* CH$_{2}$CO(ads) → CHCO(ads) + H(ads) on the Pt(111) surface: optB88-vdW//rev-vdW-DF2 (remark: not checked against measurements) reaction energy (each species adsorbed separately) 0.07 eV